Computed values

We ran HSE06 with independent particles, at long wavelengths on K1 La1 O6 Pt2 (space group Pmn21, orthorhombic) (wavelength: 193) and found that its long-wave refractive index by independent particles on HSE06's bands is 2.81 and its long-wave birefringence by independent particles on HSE06's bands is 0.048. When Al5 Cu4 Ni1 (space group C2/m, monoclinic) is calculated with DFT (r2SCAN), the phonon-limited resistivity at 300 K along the best direction in r2SCAN is 4.23 μΩ cm. We ran r²SCAN+rVV10 on the Au7 Cs3(010) surface (space group Cmmm, orthorhombic) and found that its work function is 3.3 eV. When BiRh3S6 (space group P-31c) (temperature: 900, bands: hse06, carriers: holes, doping: 19) is calculated with AMSET without the carriers' screening of phonons (r²SCAN's bands fitted to HSE06's, with spin-orbit coupling), the mobility of holes at 900 K by AMSET is 4 cm²/(V s), the mobility of holes at 900 K by AMSET along the second-best axis is 4 cm²/(V s), the share of polar phonons in the pure crystal's scattering of holes at 900 K is 98 %, the rate at which polar phonons scatter holes in the pure crystal at 900 K is 233.0 per ps, the mobility with 10¹⁹ holes per cm³ at 900 K by AMSET is 4 cm²/(V s) and the conductivity with 10¹⁹ holes per cm³ at 900 K by AMSET is 8 S/cm. When Al1 C1 N1 Si1 (space group P3m1, trigonal) (temperature: 300) is calculated with Boltzmann equation in r²SCAN, the mean lattice thermal conductivity at 300 K by the Boltzmann equation in r2SCAN is 294.91 W/(m K), the lattice thermal conductivity in r2SCAN at 300 K in the worst direction is 233.3 W/(m K), the ratio of the best direction's lattice thermal conductivity to the worst's at 300 K by the Boltzmann equation in r2SCAN is 1.40, the mean width of the phonons, as a share of their frequency, at 300 K by the Boltzmann equation in r2SCAN is 0.18 % and the share of the lattice thermal conductivity that is tunnelling between modes at 300 K by the Boltzmann equation in r2SCAN is 0.03 %. When Al2 Mo1 O6 (space group P42/mnm, tetragonal) is calculated with r²SCAN+U, the energy of formation is -2.7 eV per atom. When Ca1 Re4 Si2 (space group Pnnm, orthorhombic) is calculated with DFT (r2SCAN), the volume is 16 Å³ per atom. When Rh2 Te1 (space group Fm-3m, cubic) is calculated with DFT (r2SCAN), the energy of formation is -0.2 eV per atom.